First-principles data

Pb₄CdTe₅ (space group No. 12) / r2SCAN / volume 33 Å³ per atom
TiMo₅PtAl (space group No. 25) / r2SCAN / volume 15 Å³ per atom
BaRhTeO₆ (space group No. 149) / r2SCAN / volume 15 Å³ per atom
TaVN (space group No. 156) / PBEsol / volume 12 Å³ per atom